DFT results

1. InGaZnO<sub>4</sub> in the amorphous phase, O atom (bonded to 2 In, 1 Ga and 1 Zn; 3.40 Å from the defect) at an O vacancy (charge +2; the missing O was bonded to 2 Ga and 1 Zn; nearest metals Ga at 2.3 Å, Zn at 2.6 Å, Ga at 3.0 Å, Ga at 3.4 Å and Zn at 3.4 Å): r2SCAN meta-GGA (remark: not checked against measurements; a learned potential made the glass; without the cell's charged background, about 0.2 eV higher per unit of positive charge; with the core hole its sign may differ) initial-state O 1s binding energy relative to the average for oxygen in the defect-free film -0.22 eV, O 1s binding energy shift in the initial-state approximation, relative to the same atom without the defect -0.29 eV